- Si0.5Ge0.5(100)-(2×1), with one H on each dimer atom, intact adsorbed AlCl3, coverage 0.82 per nm²: r2SCAN on r2SCAN+rVV10 geometries (remark: one random arrangement of the alloy) change in vacuum level on adsorption (after minus before) 0.78 eV
- the gas-phase dissociation SiF3(SH) → SiF2(SH) + F: B2GP-PLYP-D3(BJ)//ωB97X-D3(BJ) (remark: not checked against measurements) bond dissociation energy (BDE) at 0 K 6.79 eV
- (Li, Zr)-codoped w-GaN with Li on 2.08% and Zr on 4.17% of cation sites, stress-free, one quasi-random Ga45Zr2LiN48 cell: r2SCAN+rVV10 (remark: not checked against measurements) cell length a 3.197 angstrom, c lattice parameter 5.183 angstrom
- gas-phase reaction [In(OiPr)]2 → 2 In(OiPr): a collision-limit estimate on r2SCAN-D4//PBE0-D3(BJ) (remark: not checked against measurements) log10 of an upper bound on the high-pressure rate constant in s⁻¹ at 200 °C 2.6, log10 of an upper bound on the high-pressure rate constant in s⁻¹ at 300 °C 5.6, log10 of an upper bound on the high-pressure rate constant in s⁻¹ at 400 °C 7.8
- amorphous In-Ga-Zn oxide (In:Ga:Zn = 1:1:4), Zn atom (bonded to 5 O; 3.94 Å from the defect) at interstitial H (charge -1; as a hydroxyl; nearest metals Zn at 2.2 Å, Zn at 2.4 Å, Zn at 2.4 Å, Ga at 2.6 Å and In at 2.9 Å): HSE06 on r2SCAN geometries (remark: such values missed their lab check; a learned potential made the glass; it may ionize in a larger cell; metals trap two of the electrons, and in HSE06 such forms are almost never as stable as charge +1) ⁶⁷Zn quadrupolar coupling constant C_Q -27.1 MHz
- OH-terminated amorphous SiO2 (4.1 OH nm⁻²), Al atom (in CH3Al; bonded to C, and to 2 O of the surface) of the adsorbed product of the step O-H* + O-AlMe2* → (O)2AlMe* + CH4 (earlier: AlMe3 monomer binds at O-H and loses Me as CH4), coverage 0.69 per nm²: HSE06 ΔSCF on r2SCAN+rVV10 geometries (remark: its lab check passed, but had no case like this; one small patch, and a learned potential made the glass; the surface is metastable, as it has a lower form; its calibration, in a metal, may not carry over; the product may have lower forms) Al 2p3/2 core-electron binding energy (CEBE) from the adsorbate-free substrate's vacuum level on a scale anchored to one measured line 80.77 eV
- CaF2 [Fm-3m], interstitial F, charge -1, atom: Ca with 9 F at 2.34 to 2.59 Å, 2.6 Å from the defect: r²SCAN Ca Bader charge q (ground state) 1.70 e, Ca Bader charge variation ΔQ with respect to the perfect lattice 0.01 e
- gaseous Zn(NCO), name: (isocyanato)zinc: ωB97M-V//ωB97X-D3(BJ) (remark: not checked against measurements) first vertical ionization energy 9.14 eV, adiabatic IE 8.87 eV, EA_vert 1.96 eV, AEA 2.26 eV, anion vertical detachment energy 2.77 eV